Simulation summary

formula, symmetry, system, functional, remark, result
Nb4W5(100) surface, "I4/mmm, tetragonal", 19.2 Å film, HSE06, -, calculated band gap 0.00 eV
Ba2AgZn3Sb4, "C222, orthorhombic", "Pb-for-Sb substitution (site 1 of 3), 1 in 12", PBEsol+D3(BJ), -, electronic density of states near the Fermi level (within about 0.4 eV) 0.268 states/eV per atom
TlHgCl3(010) surface, "Pnma, orthorhombic", 8.6 Å film, MS1, -, valence band maximum below the vacuum level 6.85 eV
TaPd, "P4/nmm, tetragonal", "Bi-for-Ta substitution, 1 in 16", PBEsol, -, substitution energy 1.23 eV
HfTiNi2(010) surface, "P2_1/m, monoclinic", 7.9 Å film, HISS, -, work function 4.06 eV
ScCuSnS3(110) surface, "Cmc2_1, orthorhombic", 3.6 Å film, PBEsol, -, electron affinity χ 3.47 eV
HfIrSb, "P-42m, tetragonal", -, PBEsol, -, electronic density of states near the Fermi level (within about 0.4 eV) 0.316 states/eV per atom; polycrystalline shear modulus in the Voigt-Reuss-Hill approximation 64.80 GPa; Young's modulus E in the Hill approximation 170.6 GPa; elastic tensor component C11 254.3 GPa; elastic tensor component C12 108.9 GPa; elastic tensor component C13 108.3 GPa
Y2Ir3Ga, R-3m, "Al substituting for Ga, 1 in 4", vdW-DF-cx, doubtful: it includes the strain energy of another functional's geometry, substitution energy -0.44 eV
Co4AgSe8, "F-43m, cubic", -, PET-OMat-S (machine-learned potential), -, cell volume per atom 20.2 A^3/atom
La3Y2Se6, "C2/m, monoclinic", "Te-for-Se substitution (next to 3 Y), 1 in 18", HSE06+D3(BJ), -, substitution energy 0.88 eV
Ti3Mo13, Amm2, "neutral Mo vacancy (site 4 of 7), 32-atom cell", PBEsol, -, electronic density of states near the Fermi level (within about 0.4 eV) 0.757 states/eV per atom
YScIn2N4, "C2/m, monoclinic", "Lu-for-Sc substitution, 1 in 4", r²SCAN+rVV10+SOC, doubtful: it includes the strain energy of another functional's geometry, substitution energy 0.02 eV